Simulation summary

Cd4TeSe3 in Pmm2 was studied in r²SCAN+rVV10, where its density equals 5.66 g/cc, its energy relative to competing phases equals 8 meV atom⁻¹ and its E_coh equals 2.66 eV atom⁻¹.

Within r²SCAN, VMo2Cr in P-3m1 is found to have a density of 8.62 g/cc, an energy relative to competing phases of 89 meV atom⁻¹, an E_coh of 4.86 eV atom⁻¹ and a N(E_F) of 0.47 per eV per atom.

Ag5Au3Si2 in P4/mmm was studied in r²SCAN, where its density equals 11.36 g/cc, its energy relative to competing phases equals 171 meV atom⁻¹, its E_coh equals 3.28 eV atom⁻¹ and its N(E_F) equals 0.35 per eV per atom.

Within r²SCAN, Ti2RuO in P63/mmc is found to have a density of 7.17 g/cc, an E_coh of 6.15 eV atom⁻¹ and a N(E_F) of 0.798 per eV per atom.

β-LiAsSe2 was studied in r²SCAN+rVV10, where its density equals 4.54 g/cc, its energy relative to competing phases equals -22 meV atom⁻¹ and its E_coh equals 3.16 eV atom⁻¹.

Ni2ZrO5 in Pnnm was studied in r²SCAN+U, where its density equals 6.22 g/cc and its energy relative to competing phases equals 162 meV atom⁻¹.

Within r²SCAN, Bi2O3 in P-3m1 is found to have a density of 10.10 g/cc, an energy relative to competing phases of 104 meV atom⁻¹ and an E_coh of 3.80 eV atom⁻¹. Experiment gives Bi2O3 (P21/c) a cohesive energy of 1735.6 kJ/mol (298 K, standard enthalpy of atomisation). Experiment gives Bi2O3 (α (bismite), P21/c) a density of 9.371 g/cm³ (298 K, X-ray density).

YZrIrO6 in P21/c was studied in r²SCAN, where its density equals 6.98 g/cc and its E_coh equals 6.38 eV atom⁻¹.

Within r²SCAN+U, CuAuCrO5 in R-3 is found to have a density of 4.84 g/cc and an energy relative to competing phases of 75 meV atom⁻¹.

HfV2 in I41/amd was studied in r²SCAN, where its density equals 9.26 g/cc, its E_coh equals 5.21 eV atom⁻¹ and its N(E_F) equals 1.238 per eV per atom. In experiments on HfV2 (Laves C15, Fd-3m), the density is 9.3 g/cm³.

SnGe2Sb in Imma was studied in r²SCAN, where its density equals 5.46 g/cc, its energy relative to competing phases equals 60 meV atom⁻¹, its E_coh equals 3.34 eV atom⁻¹ and its N(E_F) equals 0.02 per eV per atom.

La3O4 in Pnma was studied in r²SCAN, where its density equals 6.90 g/cc, its energy relative to competing phases equals 63 meV atom⁻¹ and its E_coh equals 6.75 eV atom⁻¹.

Within r²SCAN+U, SrNiHf2O6 in C2/m is found to have a density of 7.77 g/cc and an energy relative to competing phases of 63 meV atom⁻¹.

ErFe3B2 in P6/mmm was studied in r²SCAN, where its density equals 8.56 g/cc, its energy relative to competing phases equals 91 meV atom⁻¹ and its N(E_F) equals 0.43 per eV per atom.

LiBaCuGeSe4 in I-4 was studied in r²SCAN+rVV10, where its density equals 4.98 g/cc, its energy relative to competing phases equals 27 meV atom⁻¹ and its E_coh equals 3.92 eV atom⁻¹.

Within r²SCAN+U, LiFeP2O7 in Aem2 is found to have a density of 2.66 g/cc and an energy relative to competing phases of 132 meV atom⁻¹.

Cu2NbO4F in Pma2 was studied in r²SCAN, where its density equals 4.84 g/cc, its energy relative to competing phases equals 80 meV atom⁻¹ and its E_coh equals 5.16 eV atom⁻¹.

Within r²SCAN, Ba5SrAuScHf2Ti2O18 in I-4m2 is found to have a density of 7.18 g/cc, an energy relative to competing phases of 19 meV atom⁻¹ and an E_coh of 6.21 eV atom⁻¹.

Mn2Te2Se in C2/m was studied in r²SCAN+rVV10, where its density equals 6.16 g/cc, its energy relative to competing phases equals 52 meV atom⁻¹, its E_coh equals 3.49 eV atom⁻¹ and its N(E_F) equals 0.37 per eV per atom.

Within r²SCAN, GeSe2S in P21/c is found to have a density of 3.96 g/cc, an energy relative to competing phases of 37 meV atom⁻¹ and an E_coh of 3.20 eV atom⁻¹.

Nb2Rh2B3 in Cm was studied in r²SCAN, where its density equals 8.87 g/cc, its energy relative to competing phases equals 27 meV atom⁻¹, its E_coh equals 6.71 eV atom⁻¹ and its N(E_F) equals 0.30 per eV per atom.

Within r²SCAN+rVV10, Li26MgBi9 in P63/mcm is found to have a density of 4.58 g/cc, an energy relative to competing phases of 28 meV atom⁻¹, an E_coh of 2.44 eV atom⁻¹ and a N(E_F) of 0.14 per eV per atom.

Within r²SCAN+rVV10, La2Y2Te7 in C2/m (non-spin-polarized) is found to have a density of 6.56 g/cc, an E_coh of 4.77 eV atom⁻¹ and a N(E_F) of 0.063 per eV per atom.

MnVO4 in P21 was studied in r²SCAN+U, where its density equals 4.48 g/cc and its energy relative to competing phases equals 29 meV atom⁻¹.